Calculated properties

At the r2SCAN meta-GGA level, BaPb3V2O8 (Amm2, #38) shows a mean distance from Pb to its 9 nearest neighbours of 2.727 Å.
In the lab, ZnGa2Se4 (defect chalcopyrite, I-4) shows a density of 5.21 g/cm³ (structure type marked uncertain). According to DFT (PBEsol), zinc gallium selenide (Fd-3m, #227) has a lattice constant a of 10.65 Å, a density of 5.720 g/cm³, a mean distance to the nearest neighbour of 2.493 Å and a mean distance from Ga to its 6 nearest neighbours of 2.579 Å.
According to DFT-LDA, a neutral Hg antisite on the Te site (next to 1 Hg and 3 Mg) in ordered Hg0.5Mg0.5Te (R3m, #160) (28-atom simulation cell, with respect to the elemental phases) has a defect formation energy of 2.56 eV.
At the r2SCAN meta-GGA level, Te-site Bi in KHgTlTe (F-43m, #216) (1 out of 8) shows a lattice constant a of 8.164 Å, a mean distance from the doped site to its 8 nearest neighbours of 3.588 Å and a change in volume per atom of -0.378 %.
At the DFT (PBEsol) level, Mg2Ge2SbAs3 (C2, #5) shows a mean electron mass of 0.06 m_e.
According to DFT (PBEsol), a neutral Al antisite on the Cu site (site 2 of 2) in TiCu6Al6 (C2/m, #12) (calculated in a cell of 26 atoms) has a density of states within about 0.4 eV of the Fermi level of 0.310 states/eV per atom.
According to OFR2, a neutral Cl antisite on the N site in RbNiC2N2Cl (I4/mmm, #139) (28-atom simulation cell, with respect to the elemental phases) (remark: doubtful: it includes the strain energy of another functional's geometry) has a defect formation energy of 4.89 eV.
At the HSE06 hybrid DFT level, sodium scandium diphosphate (C2, #5) shows a mean distance from P to its 4 nearest neighbours of 1.535 Å.
At the DFT (PBEsol) level, Mo-site Al in a sheet of molybdenum ditelluride (11.1% Al substitution) shows a work function of 4.68 eV.
At the DFT (PBEsol) level, Ag-site Bi in 3R-silver indium oxide (1 out of 7) (remark: doubtful: the moment doesn't fit the electron count, so bands are partly filled on this k-mesh) shows a net spin moment of the cell of 1.397 μB and a largest spin moment on one atom of 0.171 μB.
According to AM05, a neutral Te antisite on the Ag site in AgTl3Te2 (P21/c, #14) (calculated in a cell of 24 atoms) has a calculated widest gap near the Fermi level of 0.278 eV and a calculated gap between filled and empty levels of 0.000 eV.
At the r2SCAN meta-GGA level, the chromium gallium carbide(11-20) surface (R-3m, #166) (5.7 Å thick layer) shows a net moment of 1.04 μB/atom.
According to r2SCAN meta-GGA, the CaNi4Si2(101) surface (I4/mcm, #140) (7.6 Å thick layer) has a surface energy of 1.73 J/m2.
According to DFT (PBEsol), Ru substituting for Co (next to 9 Co and 3 Ni) in Co2NiAl (R3m) (6.25% Ru) has a lattice constant a of 2.569 Å, a lattice constant c of 47.30 Å, a mean distance from the doped site to its 12 nearest neighbours of 2.540 Å and a change in volume per atom of 0.957 %.
According to r2SCAN meta-GGA, As-site P (5-fold site) in HfZrTiPdNi3As4 (P1, #1) (1 out of 12) has a substitution energy of -0.48 eV.
At the r2SCAN meta-GGA level, a neutral Cd antisite on the Al site in sodalite-type Cd4Al6O12S (calculated in a cell of 46 atoms) shows a mean outward shift of the defect site's first shell of neighbours of 0.306 Å and a largest shift of a host atom of 0.402 Å.